* In13Sr19 (P4/m): r2SCAN formation energy -0.45 eV/atom
* Al4Cr10O21 (R3): HSE06 formation energy -2.57 eV/atom
* AlGaGeO5 (P21/c): r2SCAN formation energy -2.31 eV/atom
* BiNb2O6 (Pmc21): r2SCAN formation energy -2.40 eV/atom
* BaGa2Nb2O12Sr3 (P42/mcm): r2SCAN formation energy -2.96 eV/atom
* Na2BaCuGaSi3 (Pmn21): r2SCANh formation energy -0.24 eV/atom
* Gd7Cu16TaO32 (C2): HSE06 formation energy -1.68 eV/atom
* La2BiS (R-3m): r2SCAN+rVV10 formation energy -1.82 eV/atom